RPBE ΔSCF on r²SCAN+rVV10 geometries gives a surface Ru atom (bonded to 3 H and 9 Ru, and to Si of the adsorbate; 0.1 Å above the adsorbate-free surface's top heavy atom) beside intact adsorbed SiH3(NEt2) on Ru(0001) surface with a monolayer of hydrogen adsorbed at fcc hollow sites (adsorbed at an areal density of 0.99/nm²) (remark: its lab check passed, but had no case like this) a Ru 3d5/2 core-level binding energy relative to EF (calibrated against one experimental peak) of 279.75 eV and a Ru 3d5/2 binding energy shift relative to the substrate peak of -0.25 eV.